Computed values

compound, symmetry, system, theory, remark, result
Al4NP2Sb, P-4m2, -0.8% equibiaxial strain in (110), HSE06, -, computed Eg^dir 0.830 eV; elastic strain energy 1.221 meV atom⁻¹; direction-averaged in-plane stress σip (positive for tension) -1.298 GPa
MoS3 (molybdenum trisulphide), Pbcn, -, HISS, doubtful: it relaxed to a cell whose proportions differ from the given one's by over 8%, computed Eg^dir 2.624 eV
Hg4MgSe2Te3, Imm2, -, HSE06, -, computed Eg^dir 0.280 eV
ordered Mg0.5Cd0.5O, R3m, -, DSH, -, computed Eg^dir 2.951 eV